Simulation summary

crystal & system & functional & remark & integrated s spin density within the atom's PAW sphere [electrons] & p-orbital spin population in the atom's PAW sphere [electrons] & d-orbital spin population in the atom's PAW sphere [electrons] \\
\hline
a-InGaZnO$_{4}$ (low density, 5.53 g/cc) & Zn atom (neighbours O at 1.87, 1.92 and 1.98 Å; nearest metal In at 2.68 Å; 2.61 Å from the defect) at an O vacancy holding one H (charge 0; as H on metal; the missing O was bonded to 2 In, 1 Ga and 1 Zn; nearest metals Ga at 1.8 Å, In at 2.0 Å, In at 2.5 Å, Zn at 2.6 Å and In at 3.2 Å) & r2SCAN & a learned potential made the glass; this form is never the stable one in HSE06 & 0.018 & 0.041 & 0.023 \\